r2SCAN with a full core hole predicts that an O atom (of a hydroxyl; neighbours Ga at 1.88 Å (which has 4 O), In at 2.15 Å (5 O); H at 0.966 Å; 0.97 Å from the defect) at interstitial H (charge +1; as a hydroxyl; nearest metals Ga at 2.4 Å, In at 2.6 Å, Zn at 3.2 Å, Zn at 3.4 Å and Ga at 3.8 Å) in low-density amorphous InGaZnO4 (5.24 g/cm³) (remark: such values missed their lab check; a learned potential made the glass; the structure isn't a minimum in HSE06) has a ΔE_onset (O K-edge XAS, relative to the same atom without the defect) of 1.89 eV and an O K-edge XANES centroid shift (same atom, with defect minus without) of 1.09 eV.